Calculated properties

compound, symmetry, case, method, remark, result, expt.
La2Al3Ge, P-6m2, -, revTPSS, -, density of states within about 0.2 eV of the Fermi energy 0.439 states/eV per atom, -
WC, Cmcm, -, mBEEF, -, density of states within about 0.2 eV of the Fermi energy 0.394 states/eV per atom; average band velocity magnitude at EF 7.879 10⁵ m/s, -
CaIr2As2, I4/mmm, on the lattice of SrIr2As2, DFT (PBEsol), -, density of states within about 0.2 eV of the Fermi energy 0.414 states/eV per atom, -
SrPtGe2Si, I4mm, -, r2SCAN meta-GGA, -, density of states within about 0.2 eV of the Fermi energy 0.324 states/eV per atom; free-carrier plasma energy averaged over all directions 5.088 eV; ab-plane unscreened plasma frequency 5.343 eV; Drude plasma frequency for light polarized along c 4.535 eV; ρ0λ averaged over transport directions 15.95 10⁻¹⁶ Ω m²; basal-plane ρλ 15.04 10⁻¹⁶ Ω m², -
HfZrMn4, F-43m, -, r2SCAN meta-GGA, -, density of states within about 0.2 eV of the Fermi energy 0.918 states/eV per atom; near-EF spin polarization 57.39 %; highest spin moment of any atom 1.696 μ_B, -
HfCuAg3Zn, R3m, -, HSE06 hybrid DFT, -, density of states within about 0.2 eV of the Fermi energy 0.193 states/eV per atom, -
Fe4Al3, I4/mmm, under uniaxial strain of +1.5% in the [001] direction, v2-sregTM, -, density of states within about 0.2 eV of the Fermi energy 0.472 states/eV per atom; near-EF spin polarization -1.59 %; highest spin moment of any atom 2.406 μ_B, -
Zn6Ag2B, Fm-3m, -, DFT (PBEsol), doubtful, density of states within about 0.2 eV of the Fermi energy 0.365 states/eV per atom, -
Cu3Sn2, C2/m, -, HSE06 hybrid DFT, -, density of states within about 0.2 eV of the Fermi energy 0.254 states/eV per atom, -
K2TiRuC6, Fm-3m, lattice parameters set to K2TiRuO6 values, OFR2, -, density of states within about 0.2 eV of the Fermi energy 0.429 states/eV per atom, -
Nb2VCN2, Cm, -, BLYP, -, density of states within about 0.2 eV of the Fermi energy 0.503 states/eV per atom, -
LuSi, Cmcm, lattice parameters set to ScSi values, LDA (VWN), -, density of states within about 0.2 eV of the Fermi energy 0.456 states/eV per atom; average band velocity magnitude at EF 4.935 10⁵ m/s, -
FeNbF6, Fm-3m, ε_biax = +0.5% in the (001) plane, MVS, -, density of states within about 0.2 eV of the Fermi energy 0.600 states/eV per atom; near-EF spin polarization -100 %; highest spin moment of any atom 3.802 μ_B, -
ScAg5, P4/mmm, -, PBEsol+SOC, -, density of states within about 0.2 eV of the Fermi energy 0.427 states/eV per atom, -
BAl3N2As2, Cm, -, rVV10, -, density of states within about 0.2 eV of the Fermi energy 0.042 states/eV per atom, -
ScIr2Ga2, I4/mmm, -, HSE06 hybrid DFT, -, density of states within about 0.2 eV of the Fermi energy 0.354 states/eV per atom; arithmetic mean of the Voigt and Reuss shear moduli 41.21 GPa; E_Hill 113.7 GPa; elastic stiffness coefficient c11 221.9 GPa; elastic stiffness coefficient c12 131.3 GPa; elastic stiffness coefficient c13 117.8 GPa, -
Ni2Ga2Sn, P-3m1, -, HSE03, -, density of states within about 0.2 eV of the Fermi energy 0.201 states/eV per atom, -
face-centered cubic Pd, -, under uniaxial strain of +1.6% in the [111] direction, optB88-vdW, -, density of states within about 0.2 eV of the Fermi energy 2.303 states/eV per atom; average band velocity magnitude at EF 2.784 10⁵ m/s; free-carrier plasma energy averaged over all directions 7.096 eV; ab-plane unscreened plasma frequency 7.228 eV; Drude plasma frequency for light polarized along c 6.826 eV; ρ0λ averaged over transport directions 4.396 10⁻¹⁶ Ω m², "unstrained Pd (Fm-3m): plasma energy 6.5 eV (crystalline, Drude range up to 0.16 eV, damping 0.16 eV, optical), plasma energy 6.5 eV (crystalline, Drude fit)"
VPt3, Pm-3m, under uniaxial strain of +3% in the [001] direction, r2SCAN meta-GGA, -, density of states within about 0.2 eV of the Fermi energy 0.944 states/eV per atom; average band velocity magnitude at EF 2.894 10⁵ m/s; near-EF spin polarization 60.43 %; highest spin moment of any atom 1.746 μ_B; elastic strain energy 9.673 meV atom⁻¹; longitudinal stress in uniaxial tension (+) or compression (−) 7.006 GPa, "unstrained VPt3 (phase not stated): ordered moment 1 μB (for V, 1.7 K, atomically ordered)"
WPtCu, P4/nmm, -2% biaxial strain in the (110) plane, HISS+SOC, -, density of states within about 0.2 eV of the Fermi energy 0.277 states/eV per atom; elastic strain energy 9.789 meV atom⁻¹; direction-averaged in-plane stress σip (positive for tension) -5.901 GPa, -
Sc3GeTe2, P-3m1, lattice parameters set to Y3GeTe2 values, HISS+SOC, -, density of states within about 0.2 eV of the Fermi energy 0.451 states/eV per atom, -
SrLaAg2Sb2, P-3m1, -, r²SCAN+SOC, -, density of states within about 0.2 eV of the Fermi energy 0.356 states/eV per atom, -
ScTaP2, P4/mmm, -, DFT (PBEsol), -, density of states within about 0.2 eV of the Fermi energy 0.478 states/eV per atom; average band velocity magnitude at EF 6.933 10⁵ m/s; arithmetic mean of the Voigt and Reuss shear moduli 82.90 GPa; E_Hill 210.3 GPa; elastic stiffness coefficient c11 251.0 GPa; elastic stiffness coefficient c12 159.7 GPa, -
Sr2SnPbSi, Pm, ε_biax = +1.2% in the (010) plane, HSE06 hybrid DFT, -, density of states within about 0.2 eV of the Fermi energy 0.320 states/eV per atom; elastic strain energy 2.718 meV atom⁻¹; direction-averaged in-plane stress σip (positive for tension) 1.099 GPa, -